DFT results

Crystal & Symmetry & Case & Theory & Remark & Result \\
\hline
gaseous CoEt(CO)3⁺ & - & doublet, cation of: tricarbonyl(ethyl)cobalt & ωB97X-D3(BJ) & - & minimum center–ligand bond length r(Co–C) 1.861 Å; longest centre–ligand distance r_max(Co–C) 1.989 Å; smallest C–Co–C bond angle 90 deg; maximum C-Co-C angle 161 deg \\
H-terminated 4H-SiC(000-1) (except at the reaction site) & - & reaction H(g) + NH2* → NH* + H2(g) (abstraction by a radical) at a surface C atom, H on an adjacent C atom, 0.98 nm² surface cell & r2SCAN+rVV10 & not checked against measurements & adsorption energy prior to reaction (negative values indicate binding) -0.15 eV; reaction energy from separated reactants to separated products -0.63 eV; ΔE_rxn from separated reactants to products still adsorbed on the surface -0.70 eV; energy cost of releasing the product molecule from the surface into the gas phase 0.07 eV \\
wurtzite-type AlN with zinc substituted on 16.7% and zirconium on 16.7% of the cation sites & - & (0001) film, +2% biaxial strain, one Al32Zn8Zr8N48 SQS & PBEsol & the same calculation in r2SCAN+rVV10 missed its lab check & thickness-mode electromechanical coupling coefficient kt² 21.8 % \\
amorphous In-Ga-Zn oxide (In:Ga:Zn = 3:1:1) & - & O atom (neighbours Ga at 1.80 Å (which has 4 O), Zn at 1.94 Å (4 O), In at 2.12 Å (5 O); 2.45 Å from the defect) at interstitial H (charge -1; as H on metal; nearest metals Ga at 1.6 Å, Ga at 2.1 Å, Ga at 3.1 Å, In at 3.2 Å and In at 3.2 Å) & HSE06 on r2SCAN geometries & such values missed their lab check; a learned potential made the glass; usually not the lowest form at this charge & ¹⁷O quadrupole coupling constant (C_Q) 4.28 MHz; asymmetry ηQ of the quadrupole coupling tensor 0.57 \\
W & Im-3m & Mg on W's site & PBEsol & this method missed its lab check & trace of the relaxation volume tensor 0.3 Å3; formation energy sensitivity to equibiaxial tensile strain in the (110) plane, ∂E_form/∂ε -8 meV/%; strain derivative of the defect formation energy under uniaxial tension along [100] -3 meV/% \\
reaction Ru(EtCp)2* + O* → Ru(cyclo[C(CHCH3)CHCHCHCH])(EtCp)* + OH* on Ru(0001) & - & - & harmonic transition-state theory on r2SCAN+rVV10//rev-vdW-DF2 & the same calculation in rev-vdW-DF2 missed its lab check on barriers; no saddle, and the path may rise further & log10(kf/s⁻¹) at 200 °C, per site at unit coverages -2.4; log10(kf/s⁻¹) at 300 °C, per site at unit coverages 0.3; log10(kf/s⁻¹) at 400 °C, per site at unit coverages 2.2; common logarithm of the rate constant of the back reaction in s⁻¹ per site, at 300 °C and unit coverages -12.4 \\
InGaZnO4 in the amorphous state & - & Zn atom (bonded to 4 O; 3.93 Å from the defect) at an O vacancy holding two H (charge 0; as two H on metals; the missing O was bonded to 1 In and 2 Ga; nearest metals Ga at 2.0 Å, Ga at 2.0 Å, In at 2.4 Å, Zn at 2.9 Å and Zn at 3.0 Å) & r2SCAN & such values missed their lab check; a learned potential made the glass & C_Q(⁶⁷Zn) 27.8 MHz; asymmetry ηQ of the quadrupole coupling tensor 0.67 \\
Mo(110) surface with a 1/2 ML (2×1) oxygen overlayer in threefold sites & - & surface O atom (bonded to 3 Mo, and to Si of the adsorbate; 0.3 Å above the adsorbate-free surface's top heavy atom) beside reacted SiHMe3 (split into C3H9Si (on O) and H (on Mo)), θ = 0.89 nm⁻² & r2SCAN on r2SCAN+rVV10 geometries & other products may be lower & ground-state q_Bader(O) -1.42 e; final-state Bader charge of O, including the core-hole charge -0.91 e \\
alpha-cristobalite SiO2 (101) surface, single silanol coverage 4.9 /nm² & - & reaction O-H* + SiMe3(OEt) → O-SiMe3* + EtOH (first ligand exchange), 1.63 nm² supercell & r2SCAN+rVV10 & - & Bader charge of the reacting H atom at the transition state 0.67 e; Bader charge of the reacting Si atom at the transition state 3.02 e \\
gaseous CuH(acac) & - & acac: acetylacetonate & ωB97X-D3(BJ) & - & μ_tot 3.43 D \\
gas-phase ion-pair formation e⁻ + Ti(MeCp)Cl3 → Ti(MeCp)Cl2⁺ + Cl⁻ + e⁻ & - & - & B2GP-PLYP-D3(BJ)//ωB97X-D3(BJ) & not checked against measurements & thermodynamic energy threshold E_thr at 0 K 7.71 eV \\
gas-phase abstraction Ir(MeCp)(cod) + H → Ir(cyclo[C(CH2)CHCHCHCH])(cod) + H2 & - & cod: 1,5-cyclooctadiene & ωB97X-D3(BJ) & - & ΔSr(T = 298 K, P = 1 bar) 16.3 J/(mol K); reaction zero-point energy change ΔE_ZPE -9.8 kJ mol⁻¹ \\
the 180° domain wall on (010) in polar orthorhombic (Pca21) Zr0.75Hf0.25O2 & - & with the tetragonal pattern reversed and the polar layers in register, which is locally Pbca, cations ordered with one Hf in each 12-atom cell & r2SCAN+rVV10 & - & average hafnium bond length within a domain 2.144 Å; average zirconium bond length within a domain 2.160 Å; mean Hf bond length at the domain wall 2.143 Å; mean Zr bond length at the domain wall 2.158 Å; Hf mean bond length (moving domain wall, transition state) 2.129 Å; Zr mean bond length (moving domain wall, transition state) 2.150 Å \\
Si-I & - & Mg on a lattice site (Mg(Si)), -2 charge state, Td symmetry & r2SCAN & - & ⟨d(Mg–Si)⟩ (defect Mg, 4 neighbors, 64-site cell, 1 k-point) 2.487 Å; total spin magnetic moment 0 μB \\
neutral Cl atom interacting with a neutral Ar atom in vacuum & - & CM-frame energies, classical scattering off the repulsive wall of the lowest electronic state found & scalar-relativistic MP2 & not checked against measurements; less sure, as one determinant describes the pair poorly & transport cross section at 3000 eV 0.370 Å² \\
amorphous HfO2 with 6.7 OH per 100 Å² of surface & - & tetrakis(dimethylamido)hafnium adsorbed on a full inhibitor layer of chlorotrimethylsilane (bound by SiMe3Cl + H* → SiC3H9* + HCl; 2.5 per nm²), less one molecule per cell,, surface cell area 1.19 nm² & rev-vdW-DF2//r2SCAN+rVV10 & not checked against measurements; one patch of a glass that a learned potential made & molecular adsorption energy, E(surface + molecule) − E(surface) − E(molecule) -0.92 eV \\
the aqueous cleavage of the Si-As bond of SiH2(OH)-AsH2 (a cluster model of arsenic-doped silicon) by HF2⁻ & - & 3 further explicit waters, etchant at 1 mol/L, associative path & r2SCAN-D4/SMD//B3LYP-D4 & this method missed its lab check & relative Gibbs energy of the pre-reactive complex (25 °C, separated reactants as zero) 14.5 kJ mol⁻¹; ΔG_TS1 relative to the sum of the isolated reactants (Si–F bond making, T = 25 °C) 42.7 kJ mol⁻¹; Gibbs free energy change for forming the intermediate adduct from the separated reactants at 25 °C 31.3 kJ mol⁻¹; G_rel of transition state 2 (H transfer and Si–As bond rupture, 25 °C, zero at the isolated reactants) 26.9 kJ mol⁻¹; Gibbs free energy change from the separated reactants to the product complex at 25 °C -69.5 kJ mol⁻¹ \\
reaction TeS(g) → Te(g) + S(g) & - & - & r2SCAN-D4//ωB97X-D3(BJ) & not checked against measurements & D_0 3.52 eV \\
gaseous MoMeCl5 & - & name: pentachloro(methyl)molybdenum & ωB97M-V//ωB97X-D3(BJ) & - & energy change of the cation on relaxation from the neutral geometry (with rearrangement) -3.32 eV; energy change of the anion on relaxation from the neutral geometry -0.28 eV \\
CHNH_ads → HCN_ads + H_ads step on the Ru/Si-terminated surface of CsCl-type RuSi(110) & - & - & rev-vdW-DF2 & this method missed its lab check & energy barrier for the surface reaction from the adsorbed initial state 1.43 eV \\
cubic boron arsenide & F-43m & Cu substitutional on B, q = -2, defect density 1×10²⁰ cm⁻³, without phonon-carrier scattering & HSE06 (partly with r2SCAN force constants) + T-matrix and Boltzmann transport & the same calculation in r2SCAN missed its lab check on dopants that give free carriers & mode-averaged phonon scattering rate at 1.5 THz due solely to defect-induced mass disorder 0.12 ns⁻¹; mode-averaged phonon scattering rate at 2 THz due solely to defect-induced mass disorder 0.43 ns⁻¹; mode-averaged phonon scattering rate at 3 THz due solely to defect-induced mass disorder 3.4 ns⁻¹; mode-averaged phonon scattering rate at 4 THz due solely to defect-induced mass disorder 25 ns⁻¹; mode-averaged phonon scattering rate at 6 THz due solely to defect-induced mass disorder 21 ns⁻¹; mode-averaged phonon scattering rate at 8 THz due solely to defect-induced mass disorder 10 ns⁻¹ \\
gas-phase dissociative electron attachment e⁻ + SnMe3(CF3) → SnMe3⁻ + CF3 & - & - & PBE0-D3(BJ)//ωB97X-D3(BJ) & not checked against measurements & thermodynamic energy threshold E_thr at 0 K 1.41 eV \\
diamond-cubic Ge & Fd-3m & O on Ge's site, at the measured lattice, charge 0, C2v symmetry, local vibrational mode: the 2nd highest of 2 & r2SCAN & less sure, as it changed much in a smaller cell & fractional contribution of the defect's oxygen atom to the kinetic energy of the mode 0.36; higher of the kinetic energy distribution (KED) fractions for the 2 germanium atoms 1.84 Å from the defect's oxygen 0.28; mode KE fraction on one Ge at 1.84 Å from defect O (lower of 2 values) 0.28; tilt of the defect O atom's oscillation direction away from ⟨100⟩ 0 deg \\
Ti-doped Ta(110) (one substitutional Ti in the topmost layer) & - & - & rev-vdW-DF2 & this method missed its lab check on pure metals & Ti_Ta defect formation energy with chemical potentials from solid Ti and solid Ta -0.19 eV; solute segregation energy (zero at the corresponding site 4.6 Å deep, negative where this site is more stable) -0.35 eV \\